| Formula | Space group | Theory | Minimum Pu–H interatomic distance [Å] | Minimum Mg–Sn interatomic distance [Å] |
|---|---|---|---|---|
| PuMgSnH | P4/nmm, tetragonal | r²SCAN | 2.42 | 2.89 |